Simulation summary

formula	space group	functional	result
Lu$_2$WO$_6$ (lutetium tungsten oxide)	No. 15	r²SCAN	nearest neighbours (W–O) 1.80 Å; nearest neighbours (Lu–O) 2.13 Å
Ca-Rh-Zn compound Ca$_3$RhZn	No. 59	r²SCAN	states at the Fermi level 0.51 per eV per atom